DFT results

At the MACE-MPA-0 (machine-learned potential) level, orthorhombic Ta5Pt (Cmmm) (remark: without LO-TO splitting) shows a top optical phonon of 148 cm-1.
According to DFT-r2SCAN, rhombohedral CaZnPH (R-3m) has an energy of formation of -0.84 eV/atom.
According to PBEsol+DMFT, cubic MnGe4 (Im-3m) has a largest lasting moment of a d shell in the paramagnet of 2.225 μB and a largest instantaneous moment of a d shell of 2.738 μB.
According to DFT (LDA), monoclinic Ga3Al2Bi2Sb3 (C2) has an energy of formation of -0.09 eV/atom.